First-principles data

strontium lanthanum oxide SrLa₂O₄ in Cmcm, H at the O position (next to 2 La and 2 Sr), 1/16 substitution
functional: r2SCAN meta-GGA
lattice constant a: 3.528 Å
lattice constant b: 11.95 Å
lattice constant c: 11.50 Å
mean distance from the doped site to its 4 nearest neighbours: 2.516 Å
change in volume per atom: -0.291 %

zirconium disulfide, vanadium at the Zr position in a sheet, 6.25% V doping
functional: DFT (PBEsol)
ionization energy: 5.91 eV

yttrium oxychloride in R3̄m, Te at the Cl position, 1/8 substitution
functional: HSE06+D3(BJ)
computed widest gap near the Fermi level: 2.762 eV
computed gap between filled and empty levels: 0.000 eV
net spin moment of the cell: 1 μB

Y2CrAgC in P4/mmm, Zn substituting for Ag, 1 in 6
functional: PBEsol+DMFT
largest lasting moment of a d shell in the paramagnet: 2.559 μB
largest instantaneous moment of a d shell: 3.003 μB

iron bismuth oxide FeBi₂O₆ in P4₂/mnm, As at the Bi position, 1/8 substitution
functional: r2SCAN meta-GGA
density of states within about 0.4 eV of the Fermi level: 0.129 states/eV per atom
spin polarisation near the Fermi level: -41.20 %
net spin moment of the cell: 16.84 μB
largest spin moment on one atom: 3.895 μB

lanthanum palladium silicide La₂Pd₃Si₃ in Pmmn, Pt at the Pd position (site 1 of 3), 1/12 substitution
functional: BEEF-vdW
remark: doubtful: it includes the strain energy of another functional's geometry
substitution energy: -0.37 eV

Sr-Mg-Bi compound SrMg₂Bi₂ in P1̄, Y at the Sr position, 1/5 substitution
functional: HSE06 hybrid DFT
computed gap between filled and empty levels: 0.000 eV

orthorhombic silicon disulfide, Rh at the Si position, 10% Rh doping
functional: PBEsol+DMFT
largest lasting moment of a d shell in the paramagnet: 0.600 μB
largest instantaneous moment of a d shell: 1.337 μB

Sr-Ca-Pd compound SrCa₂Pd₂ in P4/mbm, (100) facet, slab thickness = 7.9 Å
functional: HSE06 hybrid DFT
remark: doubtful: it includes the strain energy of another functional's geometry
surface energy: 0.48 J/m²

mercury zinc selenide HgZnSe₂ in I4̄2d, (110) facet, slab thickness = 4.2 Å
functional: r2SCAN meta-GGA
surface energy: 0.24 J/m²

A15 Cr₃Ge, Pb at the Cr position, 1/24 substitution
functional: AM05
density of states within about 0.4 eV of the Fermi level: 0.850 states/eV per atom

Nb-Cu compound NbCu₂ in P6/mmm, (112̄0) facet, slab thickness = 10.6 Å
functional: optB86b-vdW
density of states within about 0.2 eV of the Fermi level: 0.780 states/eV per atom

1T-NbSe2 in P-3m1, Sb substituting for Nb, 1 in 9
functional: r2SCAN meta-GGA
density of states within about 0.4 eV of the Fermi level: 0.452 states/eV per atom

pyrite-type PbO2 in Pa-3, (001) surface, 10.8 Å film
functional: DFT-LDA
remark: doubtful: the gap is so narrow that the bands may be crossed or inverted
computed band gap: 0.09 eV
measured: bulk PbO2 (β, P42/mnm): optical gap = 1.7 eV

Ta4ZnC2P in P-6m2, In substituting for Zn, 1 in 4
functional: r2SCAN meta-GGA
substitution energy: -0.16 eV

LaPTe in Pnma, (010) surface, 10.1 Å film
functional: r2SCAN meta-GGA
work function: 4.04 eV

strontium nickel copper antimonide Sr₂NiCuSb₂ in P6̄m2, neutral Sb-site vacancy (next to 3 Cu), 24 atoms per supercell
functional: r2SCAN meta-GGA
mean outward shift of the defect site's first shell of neighbours: 0.100 Å
largest shift of a host atom: 0.100 Å

zirconium palladium antimonide ZrPd₂Sb in P6₃/mmc, (101̄0) facet, slab thickness = 7.7 Å
functional: r2SCAN meta-GGA
work function: 3.88 eV

Pd-Cu-Sn compound Pd₄Cu₃Sn₂ in C2/m
functional: r2SCAN+rVV10
density of states within about 0.4 eV of the Fermi level: 0.300 states/eV per atom

niobium cobalt silicide NbCoSi in F4̄3m, Fe at the Co position, 1/16 substitution
functional: DFT (PBEsol)
remark: doubtful
net spin moment of the cell: 0.093 μB
largest spin moment on one atom: 0.048 μB

NaSrVF6 in P312, neutral F interstitial, 27-atom cell, from the pure elements
functional: r2SCAN+D3(BJ)
formation energy: -2.38 eV

D019 SnFe₃ in P6₃/mmc
functional: SCAN+rVV10
density of states within about 0.4 eV of the Fermi level: 0.578 states/eV per atom
spin polarisation near the Fermi level: -32.17 %
largest spin moment on one atom: 2.716 μB
measured: ordered moment = 2.27 μB (D0_19, for Fe, 77 K)

zirconium tin selenide Zr₂Sn₃Se₁₀ in C2/m, two-dimensional structure, number of layers: 2
functional: HSE06+D3
mean distance to the nearest neighbour: 2.669 Å
height between the outermost atoms: 9.672 Å
mean spacing of the layers: 6.385 Å

MnCu2Zn6 in C2/m, (010) surface, 3.8 Å film
functional: DFT (PBEsol)
remark: not the ground state; doubtful
spin polarisation near the Fermi level: -21.97 %

rubidium lithium cadmium sulfide RbLiCdS₂ in C2/m
functional: DFT (PBEsol)
lowest optical phonon at the zone centre (negative if imaginary): 43.95 cm⁻¹

V-Mn-Ir-Ni compound VMnIrNi in Pmmm, neutral Ni-site vacancy, 32 atoms per supercell
functional: DFT-LDA
density of states within about 0.4 eV of the Fermi level: 0.868 states/eV per atom
spin polarisation near the Fermi level: -0.08 %
net spin moment of the cell: 8.514 μB
largest spin moment on one atom: 1.503 μB

scandium copper selenide ScCuSe₂, (110)-oriented film, approximately 11 Å thick, indexed in the ordered unit cell, with Te on the outermost Se sites
functional: HSE06 hybrid DFT
computed smallest direct gap: 1.821 eV

Li-Y compound Li₅Y₃ in Amm2
functional: HSE03
remark: doubtful
transverse speed of sound in a polycrystal: 2.257 km/s
elastic Debye temperature: 254.3 K

Ni₂Hf₃Si₂Ge₂ in Cm
functional: DFT (PBEsol)
formation energy: -0.73 eV per atom

Ti₂NbSiC₄ in P3m1, (112̄0) facet, slab thickness = 6.5 Å
functional: DFT (PBEsol)
density of states within about 0.2 eV of the Fermi level: 0.419 states/eV per atom

Ac₂S₂Te in P3̄m1
functional: PET-OMat-S (machine-learned potential)
volume: 33.6 Å³ per atom

Sr-Hf-Cu-Al compound SrHfCu₄Al₂ in P6̄m2, neutral Sr-site vacancy, supercell size: 32 atoms, reference: pure elements
functional: r2SCAN meta-GGA
formation energy: 2.84 eV